* ordered GaAs0.4Sb0.6, (100) film, about 8 Å thick ({110} on the underlying cubic axes), with N for the outermost As: PBEsol electron affinity (EA) 3.99 eV
* ordered CdS0.8Se0.2 [R3m], (11-20) slab, 4.2 Å film: PW91 electron affinity (EA) 3.51 eV
* SnSi2Ge3 [P3m1], (11-20) surface, 4.0 Å film, hydrogen-capped: PBE electron affinity (EA) 2.73 eV
* Sb2Te3, neutral Vac_{Te} center (6-fold site) in a sheet, 35-atom cell: PBE (remark: doubtful) electron affinity (EA) 4.37 eV
* scandium phosphide ScP [P6_3/mmc], (11-20) slab, 3.7 Å film: r²SCAN electron affinity (EA) 4.27 eV
* ilmenite-type MgSnO3 [R-3], (0001) surface, 14.1 Å film: revPBE+D3(BJ) electron affinity (EA) 3.28 eV
* ordered Sc0.75In0.25N [P4/mmm], (110) slab, 4.6 Å film: LDA electron affinity (EA) 3.06 eV
* low cristobalite (SiO2), (100) slab, 5.0 Å film: HSE06@PBE electron affinity (EA) 2.29 eV; vs lab value: SiO2 (amorphous): electron affinity 0.9 eV (298 K)
* 1T-HfS2 [P-3m1], sheet, 1 layer: r2SCAN+rVV10 electron affinity (EA) 5.08 eV
* yttrium nitride YN [Fm-3m], (001) slab, 12.1 Å film: PBEsol electron affinity (EA) 3.16 eV
* wurtzite GaP [P6_3mc], (11-20) slab, 7.6 Å film: PBE electron affinity (EA) 3.82 eV; vs lab value: GaP (cubic, F-43m): electron affinity 3.8 eV
* GeSi5 [Imm2], (100) slab, 7.8 Å film, hydrogen-capped: HSE06 electron affinity (EA) 3.22 eV
* ordered GaAs0.8Sb0.2 [R3m], (11-20) slab, 6.2 Å film: PBE electron affinity (EA) 4.62 eV
* berndtite (SnS2) [P-3m1], sheet, 2 layers: PBE+D3(BJ) electron affinity (EA) 5.20 eV; vs lab value: SnS2 (P-3m1): electron affinity 4.24 eV
* CaMg2Sb2 [P-3m1], (0001) surface, 7.5 Å film: PBE electron affinity (EA) 2.21 eV
* rutile TiO2 [P42/mnm], (001) surface, 7.4 Å film: PW91 electron affinity (EA) 4.27 eV; vs lab value: TiO2 (rutile, P42/mnm): electron affinity 4 eV (single crystal, vacuum-reduced n-type, derived using Au work function 4.9 eV, Au Schottky barrier height)
* ThOS [P4/nmm], (100) slab, 9.8 Å film: TPSS electron affinity (EA) 2.91 eV
* ordered W0.5Mo0.5Se0.5Te1.5 [C2/m], sheet, 2 layers: PW91 electron affinity (EA) 3.59 eV
* ordered W0.5Mo0.5O3 [Pm], sheet, 1 layer: r²SCAN (remark: doubtful) electron affinity (EA) 7.02 eV
* ordered Ge0.5Si0.5O2 [C2], (001) slab, 6.3 Å film: PBE+D3(BJ) electron affinity (EA) 5.20 eV
* ordered Cd0.75Zn0.25Se0.5Te0.5 [Cm], (010) slab, 8.9 Å film: PW91 electron affinity (EA) 4.07 eV
* cubic BAs [F-43m], (110) surface, 10.2 Å film: PBE+D3(BJ) electron affinity (EA) 4.64 eV
* HfZrS2Se2 [Cm], sheet, 2 layers: HSE06@PBE (remark: doubtful) electron affinity (EA) 4.77 eV
* BiSbN2F2 [C2/c], sheet, 2 layers: LDA electron affinity (EA) 5.13 eV